crystal; space group; system; functional; calculated widest gap near the Fermi level [eV]; calculated gap between filled and empty levels [eV]
GeSc2SeTe3; Imm2, no. 44; neutral Te vacancy defect (site 1 of 3), 35-atom cell; HSE06; 0.936; 0.936
Cd4SSe2Te; Pm; -; GGA-PBE; 0.475; 0.475